First-principles data

| Formula | System | Theory | Remark | Result |
|---|---|---|---|---|
| amorphous In2O3 | 108 O atoms, pristine, quenched model 1 | r2SCAN with semicore states | such values missed their lab check; a learned potential made the glass | mean size of the quadrupole coupling C_Q of ¹⁷O (over all) 3.06 MHz; mean size of the quadrupole coupling C_Q of ¹⁷O (over the 36 bonded to 3 metals) 4.31 MHz; mean size of the quadrupole coupling C_Q of ¹⁷O (over the 72 bonded to 4 metals) 2.43 MHz |
| Langmuir–Hinshelwood step cyclo[C(CHCH2)CHCHCHCH](a) + O(a) → cyclo[C(CHCH)CHCHCHCH](a) + OH(a) over Ru(10-11) | - | RPBE//rev-vdW-DF2 | not checked against measurements | reaction energy (each species adsorbed separately) 0.38 eV |
| a-SiO2 with 4.1 F atoms/nm² | etch step (*O)SiF3 + CF2(g) → SiF3-CF2-*O (CF2 inserting into the Si-O back bond; once the site has reacted with 1 HF), at a site with one Si that starts bonded to F at 1.56, F at 1.57, F at 1.57 and O at 1.61 Å, whose 1.61 Å bond breaks, 1.45 nm² cell | transition-state theory on HSE06-D3(BJ)//r2SCAN+rVV10 with a ωB97M-V cluster correction | r2SCAN+rVV10 missed its lab check on barriers; one patch of a glass that a learned potential made; one site of one small amorphous model; the surface is metastable, as it has a lower form | log10 of the rate of crossing the barrier in s⁻¹ (from the gas at 1 Torr, per free site, 25 °C) -11.8; log10 of the rate of crossing the barrier in s⁻¹ (from the gas at 1 Torr, per free site, 250 °C) -6.7; log10 of the rate of crossing the barrier in s⁻¹ (from the gas at 1 Torr, per free site, 600 °C) -3.8; log10 of the rate constant of crossing the barrier in s⁻¹ (from the adsorbed state, 25 °C) -4.3; log10 of the rate constant of crossing the barrier in s⁻¹ (from the adsorbed state, 250 °C) 1.6 |
| CO(ads) on CoSi2(111) with Si termination | - | detailed balance with unit sticking on RPBE//rev-vdW-DF2 | the same calculation in rev-vdW-DF2 missed its lab check on binding energies | log10 of the desorption rate constant in s⁻¹ (200 °C) 4.4; log10 of the desorption rate constant in s⁻¹ (300 °C) 6.4; log10 of the desorption rate constant in s⁻¹ (400 °C) 7.7 |
| Si(100)-2×1:H, with a single H on every dimer atom | reaction Si-H* + PH3 → Si-PH2* + H2, lateral cell area 1.18 nm², under 10 Pa of gas | transition-state theory on r2SCAN+rVV10 | this method missed its lab check on sticking probabilities; with estimated vibrations | log10 of the prefactor of the reaction from the adsorbed state in s⁻¹ (250 °C) 11.4; log10 of the rate constant of the reaction from the adsorbed state in s⁻¹ (250 °C) -8.3 |
| bare RuAl(110) | surface Ru atom (bonded to 6 Al and 4 Ru, and to Cl of the adsorbate; level with the adsorbate-free surface's top heavy atom; one of 2 alike) beside reacted HfCl4 (split into Cl3Hf (on Al and Ru) and Cl (on Al and Ru)), coverage 1.00 per nm² | r2SCAN ΔSCF on r2SCAN+rVV10 geometries | its lab check passed, but had no case like this; its calibration, in a metal, may not carry over; other products may be lower | core-level Ru 3d5/2 binding energy (from the Fermi level, calibrated to one measured line) 278.63 eV |
| anatase TiO2 co-doped with 2 Zn and 4 Ta on Ti sites per 12 formula units | most stable of the configurations tested, unstressed P-1 structure | LDA | not checked against measurements | calculated band gap 2.51 eV |
| the aqueous equilibrium [Zn(H2O)6]²⁺ + H2PO2⁻ ⇌ [Zn(H2PO2)(H2O)5]⁺ + H2O | ligand, in any protonation state: hypophosphite | PBE0-D3(BJ)/SMD//B3LYP-D4 with no outer waters | the same calculation in ωB97M-V/SMD missed its lab check; the method's mean absolute error on like measurements is 8.8 log units | log10 of the binding constant at 25 °C 6.5 |